Calculated properties

We ran PBE+D3(BJ) on wurtzite zinc selenide and found that its energy relative to zinc blende is 5.29 meV per atom.
We ran PET-OMat-S (machine-learned potential) on wurtzite magnesium selenide and found that its energy relative to zinc blende is -4.09 meV per atom.